Within ωB97X-D3(BJ), the initial complex of NbH$_{2}$F$_{3}$ with AlH$_{3}$ on the gas-phase ligand-exchange pathway to NbH$_{3}$F$_{2}$ + AlH$_{2}$F (singlet) is found to have a length of the Nb–F bond that is cleaved in the reaction of 1.86 Å, a Nb-F Mayer bond order (bond broken by the reaction) of 0.99, a length of the Al–H bond that is cleaved in the reaction of 1.73 Å, an Al-H Mayer bond order (bond broken by the reaction) of 0.41, a r(Nb–H) for the bond made in the reaction of 1.87 Å and a Nb-H Mayer bond order (bond formed by the reaction) of 0.54. the gas-phase ligand exchange NbH3F2 + BH3 → NbH4F + BH2F was studied in ωB97X-D3(BJ), where its bond length r(Nb–F) (reactant 1, reacting bond) equals 1.85 Å, its MBO of the reacting Nb–F bond in reactant 1 equals 0.96, its q$_{Hirshfeld}$(Nb) in the first reactant equals 0.81 e, its B–H interatomic distance for the bond undergoing reaction in the second reactant equals 1.20 Å, its B-H Mayer BO (reacting bond, reactant 2) equals 0.98 and its Hirshfeld partial charge on the B atom of the second reactant equals 0.18 e.